First-principles data

When Cu5Ni5La2 in Pmmm is calculated with r²SCAN, the mean Bader basin volume (La) is 20.0 Å³, the mean Bader basin volume (Ni) is 14.0 Å³ and the mean Bader basin volume (Cu) is 13.1 Å³.
We ran r²SCAN on DyZn3 in Pnma and found that its elastic constant (C11) is 111 GPa, its elastic constant (C12) is 61.1 GPa, its elastic constant (C13) is 64.8 GPa, its elastic constant (C22) is 153 GPa, its elastic constant (C23) is 45.2 GPa and its elastic constant (C33) is 138 GPa.
When In3Pd2Ba8 in C2/m is calculated with r²SCAN, the electrons per atom (filled shells, Ba 5p) is 6.0, the band centre from the Fermi level (filled shells, Ba 5p) is -14.35 eV, the electrons per atom (filled shells, Pd 4d) is 9.7, the band centre from the Fermi level (filled shells, Pd 4d) is -2.77 eV, the electrons per atom (filled shells, In 5s) is 1.6 and the band centre from the Fermi level (filled shells, In 5s) is -4.99 eV.
When Pt2GeBi3 in Pm is calculated with r2SCAN+rVV10, the mean Bader charge (Pt) is -0.87 e, the mean Bader charge (Ge) is 0.42 e and the mean Bader charge (Bi) is 0.44 e.
When HgC12N6H8Br2 in P-1 is calculated with r2SCAN+rVV10, the elastic constant (C45) is -2.1 GPa, the elastic constant (C46) is 1.7 GPa and the elastic constant (C56) is -2.0 GPa.
When Ni9InSn2 in P4/mmm is calculated with r²SCAN, the net moment is 0.11 μB/atom.
When orthorhombic VSr2O4 is calculated with HSE06, the sizes of the largest moments within atomic spheres (V) is 0.72 μB.
When Mn2MgSe4 in Fd-3m is calculated with r²SCAN, the magnetisation is 0.58 T and the spin polarisation at Fermi level is 100 %.
When Bi2InAu4Sb in I4/mmm is calculated with r2SCAN+rVV10, the states at Fermi level with spin-orbit coupling is 0.44 per eV per atom.
We ran r2SCAN+U on Mo2Ba3O8 in C2 and found that its elastic constant (C11) is 75.5 GPa, its elastic constant (C12) is 37.6 GPa, its elastic constant (C13) is 36.0 GPa, its elastic constant (C22) is 90.2 GPa, its elastic constant (C23) is 46.2 GPa and its elastic constant (C33) is 131 GPa.
When Cu6YLa5 in Immm is calculated with r²SCAN, the absorption of a small sphere in water (400 to 700 nm) is 22 μm²/μm³ and the absorption of a small sphere in water (700 to 1350 nm) is 7.7 μm²/μm³.
When UMgPb2O6 in P2_1/c is calculated with HSE06, the computed least direct gap is 2.81 eV, the computed band gap with spin-orbit coupling is 2.54 eV and the computed least direct gap with spin-orbit coupling is 2.58 eV.
We ran r2SCAN+rVV10 on SnTlAsTe3 in P2_1/m and found that its electrons per atom (filled shells, Sn 5p) is 2.0, its band centre from the Fermi level (filled shells, Sn 5p) is -4.12 eV, its electrons per atom (filled shells, As 4s) is 1.8, its band centre from the Fermi level (filled shells, As 4s) is -11.27 eV, its electrons per atom (filled shells, As 4p) is 3.1 and its band centre from the Fermi level (filled shells, As 4p) is -4.10 eV.
We ran r2SCAN shifted to the HSE06 gap on LuYS3 in Cmcm and found that its refractive index at 589 nm (along a) is 2.80, its refractive index at 589 nm (along b) is 2.71 and its refractive index at 589 nm (along c) is 2.68.
When Pt2Rh6Nb in C2/m is calculated with r²SCAN, the bulk modulus is 273 GPa.
We ran r2SCAN+rVV10 on C10H15N5O2 in P-1 and found that its gap slope with pressure is -137 meV/GPa, its computed gap slope with log volume is 1.58 eV, its computed least direct gap slope with log volume is 1.57 eV and its hydrostatic bulk modulus is 11.6 GPa.